Computed values

According to r2SCAN with spin–orbit coupling, Mn₂FeRh (I4̄m2) has a magnetic anisotropy constant of 0.15 MJ/m³, a magnetic anisotropy energy of 0.017 meV per magnetic atom, a magnetic anisotropy field of 0.52 T, a magnetic hardness parameter of 0.61 and a bound on the energy product of 99 kJ/m³.

According to r2SCAN with HSE06 band edges, a Ba antisite on the Ni site in 2H-barium nickelate (under the most favorable growth conditions for the defect) has a formation energy with Fermi level at valence band top (charge +2) of 3.53 eV, a formation energy with Fermi level at valence band top (charge 0) of 6.35 eV, a formation energy with Fermi level at valence band top (charge -1) of 8.29 eV and a formation energy with Fermi level at valence band top (charge -2) of 10.89 eV.

At the r2SCAN+rVV10 level, gold difluoride (Cmce) shows a field gradient Vzz (Au) of -7.80 ×10²¹ V/m², a field gradient's asymmetry (Au) of 0.45, a quadrupole coupling size (Au) of 103 MHz and a highest NQR line (Au) of 53.3 MHz.

According to r2SCAN with HSE06 band edges, F on O's site in BaGa2Ge2O8 (P21/c) (site 4e at 0.43 0.19 0.57) has a transition level below conduction band (+1/-1) of 1.26 eV.

At the r2SCAN with spin–orbit coupling level, VPd₃Pt (Cmcm) shows an orbital moments (spins along [1 −0.03 0.74], V) of 0.026 μB, an orbital moments (spins along [1 0.34 −0.95], V) of 0.031 μB and an orbital moments (spins along [1 0.34 −0.95], Pt) of 0.019 μB.

According to DD-RSH-CAM, a substitutional S impurity at the P site in Cu₄SiP₈ (I4₁/a) (frac. coords [0.09, 0.14, 0.37], Wyckoff symbol 16f) has a transition level above valence band (+1/0) of 1.27 eV, a transition level below conduction band (+1/0) of 0.51 eV, a transition level above valence band (0/-1) of 1.31 eV and a transition level below conduction band (0/-1) of 0.47 eV.

According to r2SCAN with HSE06 band edges, a film of Cr₃Si on AlGaN₂(0001) (remark: this method failed its lab check) has an electron barrier of 1.75 eV and a hole barrier of 2.44 eV.

At the HSE06 with a spin-orbit shift level, the BiTeCl/phosphorene vdW heterojunction (remark: unreliable, as it has next to no gap) shows a theoretical lower sheet's gap of 1.554 eV and a theoretical upper sheet's gap of 1.337 eV.

At the r2SCAN meta-GGA level, potassium barium phosphate (Pnma) (absolute temperature 300 K) shows a four phonon percent of heat carrying phonons scattering of 11 and a tunnelling percent of conductivity of 21.

At the r2SCAN with spin–orbit coupling level, CoNiSi (Pnma) shows an orbital moments (spins along c, Co) of 0.019 μB.

At the r2SCAN meta-GGA level, Ti₂AgAl (P4/mmm) shows a Curie Weiss temperature of 177 K.

At the r2SCAN meta-GGA level, PuNF (R3̄m) shows a magnetisation of 1.10 T.